Simulation summary

Calculations on the reaction WF6 → WF5* + F* at a full inhibitor layer of acetylacetone (enol) (bound by Hacac → C5H7O2* + ½ H2; 2.7 per nm²) on bare (110) face of tungsten (1.48 nm² periodic slab, gas held at 10 Pa) with transition-state theory on optB88-vdW//r2SCAN+rVV10 (remark: not checked against measurements; the adsorbed precursor is ionized, so this holds only at about one per cell; the inhibitors move aside, over an unknown barrier; the top may be a constrained point on the way into the layer; with estimated vibrations) yield a log k (base 10, k in s⁻¹) for the surface reaction from the adsorbed state at 400 °C of -1.1. With transition-state theory on HSE06-D3(BJ)//r2SCAN+rVV10, we obtain for the reaction [C4H9S]* + MoO2Cl2 → Cl* + [C4H9S]MoO2Cl at a full inhibitor layer of butanethiol (bound by BuSH + NH2* → C4H9S* + NH3; 3.4 per nm²), less one molecule per cell, on Si(100)(2×1) saturated with one NH2/H pair per dimer (all NH2 on one side of the row) (1.18 nm² periodic slab, gas held at 10 Pa) (remark: not checked against measurements; with estimated vibrations) a log k (base 10, k in s⁻¹) for the surface reaction from the adsorbed state at 400 °C of 0.7. Calculations on the reaction Hf(NMe2)4 → HfC8H24N4(H)* (in which the surface's O-H bond parts, with what it took from the surface in brackets; Hf(NMe2)4 = tetrakis(dimethylamido)hafnium) at a full inhibitor layer of 1-octanethiol (bound by OctSH + OH* → C8H17S* + H2O; 4.2 per nm²) on amorphous HfO2 surface with an OH density of 6.7 nm⁻² (1.19 nm² periodic slab, gas held at 10 Pa) with transition-state theory on ωB97M-V//r2SCAN+rVV10 (remark: not checked against measurements; from a constrained structure, not a true saddle; one patch of a glass that a learned potential made; with estimated vibrations) yield a log k (base 10, k in s⁻¹) for the surface reaction from the adsorbed state at 250 °C of -24.6. With transition-state theory on optB88-vdW//r2SCAN+rVV10, we obtain for the reaction [C3H4F3S]* + Hf(NMe2)4 → NMe2* + [C3H4F3S]Hf(NMe2)3 (Hf(NMe2)4 = tetrakis(dimethylamido)hafnium) at a full inhibitor layer of CF3C2H4SH (bound by CF3C2H4SH → C3H4SF3* + ½ H2; 5.7 per nm²) on bare (0001) face of ruthenium (1.57 nm² periodic slab, gas held at 10 Pa) (remark: not checked against measurements; a surface atom is drawn up, over an unknown barrier; an inhibitor lifts off the surface, over an unknown barrier; from a constrained structure, not a true saddle; with estimated vibrations) a log k (base 10, k in s⁻¹) for the surface reaction from the adsorbed state at 250 °C of -65.8. Calculations on the reaction Mo(CO)6 → Mo(CO)5* + CO* at a full inhibitor layer of butylphosphonic acid (bound by BuPO3H2 → PC4H10O3* + ½ H2; 5.6 per nm²), less one molecule per cell, on clean TiN(100) (1.78 nm² periodic slab, gas held at 10 Pa) with transition-state theory on rev-vdW-DF2//r2SCAN+rVV10 (remark: not checked against measurements; a surface atom is drawn up, over an unknown barrier; from a constrained structure, not a true saddle; its electronic state is in doubt; with estimated vibrations) yield a log k (base 10, k in s⁻¹) for the surface reaction from the adsorbed state at 250 °C of -49.4. Calculations on the reaction Si-H* + Ru(tmm)(CO)3 → Si-Ru(CO)3(tmm·H)* (Ru(tmm)(CO)3 = tricarbonyl(trimethylenemethane)ruthenium) on β-Si3N4(0001) with 6.0 Si-H and 6.0 NH per nm² (1.50 nm² cell, gas at 10 Pa) with transition-state theory on optB88-vdW//r2SCAN+rVV10 (remark: r2SCAN+rVV10 missed its lab check on sticking probabilities; from a constrained structure, not a true saddle; with estimated vibrations) yield a log k (base 10, k in s⁻¹) for the surface reaction from the adsorbed state at 250 °C of -6.5. With transition-state theory on rev-vdW-DF2//r2SCAN+rVV10, we obtain for the reaction HfCp(NMe2)3 → Hf(C5H5)(NMe2)2* + NMe2* (HfCp(NMe2)3 = (cyclopentadienyl)tris(dimethylamido)hafnium) at a full inhibitor layer of thiophene (bound by thiophene → C4H3S* + ½ H2; 4.7 per nm²), less one molecule per cell, on bare (111) face of copper (1.48 nm² periodic slab, gas held at 10 Pa) (remark: not checked against measurements; a surface atom is drawn up, over an unknown barrier; an unconfirmed saddle; the inhibitors move aside, over an unknown barrier; with estimated vibrations) a log k (base 10, k in s⁻¹) for the surface reaction from the adsorbed state at 250 °C of -9.7. With transition-state theory on rev-vdW-DF2//r2SCAN+rVV10, we obtain for the reaction O-[C3H9Si]* + Ir(MeCp)(chd) → O-Ir(chd)* + [C3H9Si]MeCp (Ir(MeCp)(chd) = (1,3-cyclohexadiene)(methylcyclopentadienyl)iridium) at a full inhibitor layer of (dimethylamino)trimethylsilane (bound by SiMe3(NMe2) + H* → SiC3H9* + C2H7N; 2.8 per nm²), less one molecule per cell, on amorphous SiO2 surface with an OH density of 4.1 nm⁻² (1.45 nm² periodic slab, gas held at 10 Pa) (remark: not checked against measurements; from a constrained structure, not a true saddle; one patch of a glass that a learned potential made; the slab has a lower form; with estimated vibrations) a log k (base 10, k in s⁻¹) for the surface reaction from the adsorbed state at 250 °C of -19.8. Calculations on the reaction Ru(tmm)(CO)3 → RuC6H6O2* + CO* (Ru(tmm)(CO)3 = tricarbonyl(trimethylenemethane)ruthenium) at a full inhibitor layer of butanethiol (bound by BuSH → C4H9S* + ½ H2; 5.0 per nm²) on (110)-oriented Mo with a (2×1) superstructure of O in threefold hollows (one O per two surface Mo atoms) (1.82 nm² periodic slab, gas held at 10 Pa) with transition-state theory on optB88-vdW//r2SCAN+rVV10 (remark: not checked against measurements; a structure isn't fully relaxed; from a constrained structure, not a true saddle; with estimated vibrations) yield a log k (base 10, k in s⁻¹) for the surface reaction from the adsorbed state at 250 °C of -25.4. Calculations on the reaction PH2(tBu) → PH2* + tBu* (PH2(tBu) = (tert-butyl)phosphine) on Ge(100)-(2×1) with H-Ge-Ge-H surface dimers (one H per dimer atom) (1.28 nm² periodic slab, gas held at 10 Pa) with transition-state theory on rev-vdW-DF2//r2SCAN+rVV10 (remark: this method missed its lab check on sticking probabilities; a higher saddle may lie on the way; a lower path may exist; with estimated vibrations) yield a log k (base 10, k in s⁻¹) for the surface reaction from the adsorbed state at 250 °C of -18.0. With transition-state theory on rev-vdW-DF2//r2SCAN+rVV10, we obtain for the reaction O-[C5H10F3Si]* + MoO2Cl2 → O-MoOCl2(O[C5H10F3Si])* at a full inhibitor layer of (dimethylamino)dimethyl(3,3,3-trifluoropropyl)silane (bound by SiMe2(C2H4CF3)(NMe2) + H* → SiC5H10F3* + C2H7N; 1.8 per nm²) on amorphous Al2O3 surface with an OH density of 7.2 nm⁻² (1.11 nm² periodic slab, gas held at 10 Pa) (remark: not checked against measurements; one patch of a glass that a learned potential made; the slab has a lower form; with estimated vibrations) a log k (base 10, k in s⁻¹) for the surface reaction from the adsorbed state at 400 °C of 2.2. With transition-state theory on optB88-vdW//r2SCAN+rVV10, we obtain for the reaction [C5H4N]* + HfCl4 → Cl* + [C5H4N]HfCl3* at a full inhibitor layer of pyridine (bound by pyridine → C5H4N* + ½ H2; 5.2 per nm²) on bare cubic TaN(100), distorted (1.54 nm² cell, gas at 10 Pa) (remark: not checked against measurements; from a constrained structure, not a true saddle; its electronic state is in doubt; the ideal slab's distortion is peculiar to this cell; the reference layer relaxed to a lower form; with estimated vibrations) a log k (base 10, k in s⁻¹) for the surface reaction from the adsorbed state at 250 °C of -29.0.